r2SCAN on r2SCAN+rVV10 geometries predicts that a surface O atom (bonded to 2 H and Hf; donating an H bond to F; 0.2 Å below the adsorbate-free surface's top heavy atom) beside reacted hexafluorobutadiene (split into F (on Hf) and C4F5 (on O)) on hydroxylated m-HfO2(-111) with 2.3 terminal OH, 2.3 bridging OH and 2.3 H2O per nm² (adsorbed at a surface density of 0.76 × 10¹⁴ per cm²) (remark: other products may be lower) has a ground-state Bader charge of O of -1.35 e and a net Bader charge of the core-ionized oxygen atom, core-hole charge included of -1.02 e.